Crystal; Symmetry; System; Theory; Remark; Result
orthorhombic Co₃Pd (100); No. 44; slab thickness = 6.4 Å; PBEsol; -; "⟨d_NN⟩ 2.388 Å; extent of the slab's atomic coordinates along the surface normal 5.424 Å; minimum atomic pair distance r_min 2.330 Å"
tetragonal HfTiN₂ (100); No. 129; slab thickness = 7.8 Å; PBE; -; "⟨d_NN⟩ 2.092 Å; extent of the slab's atomic coordinates along the surface normal 6.219 Å; minimum atomic pair distance r_min 2.016 Å"
MnP-type WP; Pnma; (001) surface, 12.5 Å film; PBEsol; -; "⟨d_NN⟩ 2.444 Å; extent of the slab's atomic coordinates along the surface normal 11.53 Å; minimum atomic pair distance r_min 2.409 Å"
alpha-cristobalite silica (100); -; slab thickness = 7.6 Å; PBEsol; -; "⟨d_NN⟩ 1.624 Å; extent of the slab's atomic coordinates along the surface normal 4.578 Å; minimum atomic pair distance r_min 1.618 Å"
Co2HfSi2; I4/mmm; (100) surface, 3.7 Å film; PBEsol; -; "⟨d_NN⟩ 2.303 Å; extent of the slab's atomic coordinates along the surface normal 2.499 Å; minimum atomic pair distance r_min 2.208 Å"
α-cristobalite germanium dioxide (001); -; slab thickness = 7.2 Å; PBEsol; -; "⟨d_NN⟩ 1.714 Å; extent of the slab's atomic coordinates along the surface normal 6.589 Å; minimum atomic pair distance r_min 1.629 Å"
rhombohedral Pb₂SSe (112̄0); No. 166; slab thickness = 6.4 Å; PBEsol; -; "⟨d_NN⟩ 2.893 Å; extent of the slab's atomic coordinates along the surface normal 4.201 Å; minimum atomic pair distance r_min 2.857 Å"
rhombohedral Hg₄ZnSe₅ (112̄0); No. 160; slab thickness = 6.5 Å; PBE; -; "⟨d_NN⟩ 2.587 Å; extent of the slab's atomic coordinates along the surface normal 4.800 Å; minimum atomic pair distance r_min 2.422 Å"
CrB-type nickel monoboride (001); -; slab thickness = 8.9 Å; PBEsol; -; "⟨d_NN⟩ 1.926 Å; extent of the slab's atomic coordinates along the surface normal 7.332 Å; minimum atomic pair distance r_min 1.787 Å"
monoclinic Mo₂S₃Se; No. 6; two-dimensional crystal, 2 monolayers; r2SCAN+D3(BJ); -; "⟨d_NN⟩ 2.419 Å; geometric thickness (center to center of the outermost atoms) 9.554 Å; average interlayer distance d 6.295 Å"
tetragonal BaFe₂S₄ (100); No. 87; slab thickness = 3.6 Å; LDA; doubtful; "⟨d_NN⟩ 2.243 Å; extent of the slab's atomic coordinates along the surface normal 2.911 Å; minimum atomic pair distance r_min 2.083 Å"
monoclinic Na₂CoGaO₄ (010); No. 12; slab thickness = 5.9 Å; PBEsol; -; "⟨d_NN⟩ 1.971 Å; extent of the slab's atomic coordinates along the surface normal 5.048 Å; minimum atomic pair distance r_min 1.823 Å"
Sr2TiSnO6; I4/m; (100) surface, 5.6 Å film; PBEsol; -; "⟨d_NN⟩ 2.002 Å; extent of the slab's atomic coordinates along the surface normal 4.747 Å; minimum atomic pair distance r_min 1.747 Å"
IrCuAl₂; -; slab model of the (110) surface, approximately 8 Å thick, with Ga on the outermost Al sites; PBEsol; -; "⟨d_NN⟩ 2.536 Å; geometric thickness (center to center of the outermost atoms) 6.751 Å; nearest-neighbour separation between a substitutional atom and the host film 2.571 Å"
rhombohedral GeSiCSn (112̄0); No. 160; slab thickness = 3.7 Å; PBEsol; -; "⟨d_NN⟩ 2.008 Å; extent of the slab's atomic coordinates along the surface normal 2.912 Å; minimum atomic pair distance r_min 1.793 Å"
tetragonal BiMoN₃; No. 99; two-dimensional crystal, 1L nanosheet; rev-vdW-DF2; -; "⟨d_NN⟩ 1.962 Å; geometric thickness (center to center of the outermost atoms) 3.506 Å; unit-cell parameter a 3.972 Å"
NaCl-type magnesium telluride (110); -; slab thickness = 16.7 Å; r2SCAN; -; "⟨d_NN⟩ 2.858 Å; extent of the slab's atomic coordinates along the surface normal 15.02 Å; minimum atomic pair distance r_min 2.772 Å"
tetragonal RhNiAs (100); No. 129; slab thickness = 5.3 Å; PBEsol; -; "⟨d_NN⟩ 2.353 Å; extent of the slab's atomic coordinates along the surface normal 3.667 Å; minimum atomic pair distance r_min 2.313 Å"
monoclinic CsReN₂F₂ (001); No. 15; slab thickness = 9.2 Å; PBEsol; -; "⟨d_NN⟩ 1.989 Å; extent of the slab's atomic coordinates along the surface normal 8.306 Å; minimum atomic pair distance r_min 1.708 Å"
hexagonal MoSeTe; No. 186; two-dimensional crystal, 2 monolayers; PBE+D3(BJ); -; "⟨d_NN⟩ 2.595 Å; geometric thickness (center to center of the outermost atoms) 10.10 Å; average interlayer distance d 6.603 Å"
ScSe (scandium monoselenide); -; slab model of the (110) surface, approximately 12 Å thick, with S on the outermost Se sites; PBE; -; "⟨d_NN⟩ 2.618 Å; geometric thickness (center to center of the outermost atoms) 9.673 Å; nearest-neighbour separation between a substitutional atom and the host film 2.572 Å"
orthorhombic TiSi (titanium monosilicide); No. 65; (100) slab, slab thickness = 7.2 Å; PBEsol; -; "⟨d_NN⟩ 2.614 Å; extent of the slab's atomic coordinates along the surface normal 5.465 Å; minimum atomic pair distance r_min 2.582 Å"
CrSi2-type tantalum digermanide (0001); -; slab thickness = 6.7 Å; PBEsol; -; "⟨d_NN⟩ 2.653 Å; extent of the slab's atomic coordinates along the surface normal 4.805 Å; minimum atomic pair distance r_min 2.568 Å"
CrB; Cmcm; (001) surface, 5.8 Å film; PBEsol; -; "⟨d_NN⟩ 1.927 Å; extent of the slab's atomic coordinates along the surface normal 4.354 Å; minimum atomic pair distance r_min 1.746 Å"